Simulation summary

| formula | space group | system | method | result |
|---|---|---|---|---|
| Pd4Se | P-42_1c | - | isotropic Eliashberg theory in r2SCAN | isotropic Eliashberg Tc (r2SCAN, SOC-corrected where applicable) 0.0 K |
| B2 YIn | - | - | isotropic Eliashberg theory in r2SCAN | isotropic Eliashberg Tc (r2SCAN, SOC-corrected where applicable) 0.0 K |
| La4Pt3Ag | Pmm2 | spin-orbit: if heavy | Eliashberg theory (on r2SCAN's linear response, with PBEsol's spin-orbit correction) | isotropic Eliashberg Tc (r2SCAN, SOC-corrected where applicable) 0.5 K; anisotropic Eliashberg Tc (r2SCAN, with any spin-orbit correction) 0.6 K; electron-phonon coupling constant 0.495; logarithmic average phonon frequency ω_log 7.9 meV; r2SCAN electronic specific heat coefficient γ, including any spin-orbit correction 21.13 mJ/(mol K²); intrinsic London penetration depth from r²SCAN, with any correction for spin-orbit coupling 56 nm |
| Dy3CS2 | Immm | - | isotropic Eliashberg theory in r2SCAN | isotropic Eliashberg Tc (r2SCAN, SOC-corrected where applicable) 0.3 K |
| Sc2MgO | P63/mmc | spin-orbit: if heavy | isotropic Eliashberg theory in r2SCAN | isotropic Eliashberg Tc (r2SCAN, SOC-corrected where applicable) 0.0 K |
| AgAl8 | P-3m1 | spin-orbit: if heavy | isotropic Eliashberg theory in r2SCAN | isotropic Eliashberg Tc (r2SCAN, SOC-corrected where applicable) 0.0 K |
| L12 Ni3Si | - | - | isotropic Eliashberg theory in r2SCAN | isotropic Eliashberg Tc (r2SCAN, SOC-corrected where applicable) 0.0 K |
| LaMgCu | P-62m | - | isotropic Eliashberg theory in r2SCAN | isotropic Eliashberg Tc (r2SCAN, SOC-corrected where applicable) 3.4 K |
| La2Zn17 | R-3m | - | isotropic Eliashberg theory in r2SCAN | isotropic Eliashberg Tc (r2SCAN, SOC-corrected where applicable) 0.0 K |
| SrCu4Si3 | P4/mmm | spin-orbit: if heavy | isotropic Eliashberg theory in r2SCAN | isotropic Eliashberg Tc (r2SCAN, SOC-corrected where applicable) 0.2 K |